HSE06 hybrid DFT gives the P_Ge-Va_Ge associate in diamond-cubic germanium (Fd-3m) (at the measured lattice, charge 0, spin 1/2, about Cs symmetry, nucleus: Ge with 3 Ge at 2.46 to 2.48 Å, with the most spin) (remark: probably depends on the cell's size; sensitive to the k-mesh; rough, as it's sensitive to the k-mesh; the isotropic part lacks core polarization) a ⁷³Ge isotropic HF parameter a of -176 MHz and an anisotropic ⁷³Ge hyperfine coupling constant b (A∥ = a + 2b) of -15.5 MHz.

PBEsol on HSE06 geometries predicts that P on Ge's site next to Y on Ge's site in α-quartz GeO2 (P3121) (charge +1, spin 1/2, about C1 symmetry, nucleus: Ge with 4 O at 1.74 Å, 4.42 Å from the atom with the most spin) (remark: a lower, rearranged state exists; the isotropic part lacks core polarization) has a ⁷³Ge isotropic HF parameter a of 1.30 MHz and an anisotropic ⁷³Ge hyperfine coupling constant b (A∥ = a + 2b) of -0.02 MHz.